DFT results

When beta-Si3N4 in P63/m (+1.5% biaxial strain in the (0001) plane) is calculated with hybrid DFT (HSE06), the calculated minimum direct energy gap is 6.115 eV. Experimentally, unstrained Si3N4 (γ, spinel, Fd-3m) has a band gap of 5.05 eV (direct).
We ran DFT-PBEsol on trigonal Cs<sub>3</sub>F<sub>2</sub>Br in P-3m1, No. 164 (biaxially strained by -3% in the (10-10) plane) and found that its calculated minimum direct energy gap is 4.351 eV.